Simulation summary

Q: What does LDA (Quantum ESPRESSO, on a learned potential's structure) give for a Σ13(320) grain boundary in Cu with C in hole 1 and S for its roomy atom?
A: The grain boundary segregation energy per defect is -0.576 eV and the grain boundary energy per unit area is 0.107 J m⁻².

Task: estimate the PET-MAD (a learned potential) result for O hopping along Ge(for Si⁴⁺)-SiH2(for O)-Si⁴⁺ in amorphous SiO2, model C (across 48: Si-O-Si 166°) at +2.0% strain.
Answer: ΔEf referenced to the same atom in the Si crystal 0.000824 eV and reaction energy ΔE for the diffusion step -1.01 eV

Task: estimate the r2SCAN (our DFT code, on a learned potential's structure, mesh ang: 32) result for a Σ3 (110) twist boundary in copper with sulfur replacing the host atom at the large-volume site.
Answer: grain boundary segregation energy per defect -0.584 eV

Task: estimate the a tunnelling model on HSE06 (our DFT code, unrelaxed) result for sample 3 of Si0.5Ge0.5 contacted by amorphous Ti0.50(Si,Ge)0.50 with the Si atom at site 2 of plane 2 (adjacent to 2 Ge and 2 Si) replaced by Ga.
Answer: log₁₀(ρc in Ω·cm²) -9.12

Q: What does OrbMol (a learned potential, on PBE0 structures) give for the insertion reaction of GeH(OH) with the H3Sn-Cl bond?
A: The E_bind of the complex is 38.85 kJ mol⁻¹, the activation barrier for insertion is -2.06 kJ mol⁻¹ and the ΔE of reaction is -118.20 kJ mol⁻¹.

Task: estimate the r2SCAN (CP2K, on a learned potential's structure, mesh: 2, spin orbit: False) result for Pb hopping along Ge(for Si⁰)-Si¹⁺-CH2(for O) at a Si(110)/SiO2 interface, model C (entry 45: Si-Si 2.39 Å, Si-O-Si 141°) at +5.0% strain.
Answer: ΔEf referenced to the same atom in the Si crystal 2.28 eV and reaction energy ΔE for the diffusion step -1.16 eV

Q: What does a tunnelling model on r2SCAN (VASP, relaxed) give for substitutional B on Si site 1 of plane 3, with 4 Si nearest neighbors, in sample 1 of an amorphous Ti0.33Si0.67 contact to Si?
A: The log₁₀(ρc in Ω·cm²) is -9.30.

Task: estimate the the mean of r2SCAN and BEEF-vdW result for atomic oxygen on the Pt monolayer supported on Au(111) at a strain of +2% (remark: may be unconverged).
Answer: ΔΦ at 1/4 ML -0.02 eV

Task: estimate the HSE06 (CP2K, on a learned potential's structure) result for C migration along the Si¹⁺–Si¹⁺–O path at the Si(110)/SiO2 interface (model D, entry 20, Si–Si distance 2.33 Å, Si–O–Si angle 130°) under -5.0% strain.
Answer: ΔEf referenced to the same atom in the Si crystal 2.09 eV and energy barrier for the hop 2.28 eV

Task: estimate the HSE06 (VASP, on relaxed structures) result for B hopping along Si²⁺-O-Si³⁺ at a Si(001)/SiO2 interface, model B (across 19: Si-O-Si 148°) at -1.2% strain.
Answer: ΔEf referenced to the same atom in the Si crystal 3.11 eV and reaction energy ΔE for the diffusion step 0.491 eV

Q: What does PET-MAD (a learned potential) give for the Cs diffusion step along O-Si⁴⁺-O in a-SiO2 (model A, site 79, θ(Si-O-Si) = 137°, 138°)?
A: The ΔEf referenced to the same atom in the Si crystal is -9.06 eV and the reaction energy ΔE for the diffusion step is 0.369 eV.

Task: estimate the PET-MAD (a learned potential) result for F hopping along Si³⁺-O-Si⁴⁺ at a Si(111)/SiO2 interface, model A (across 22: Si-O-Si 141°) at -2.4% strain with charge -1.
Answer: E_f (relative to the atom in c-Si and the same-charge host) -1.58 eV and reaction energy ΔE for the diffusion step 0.455 eV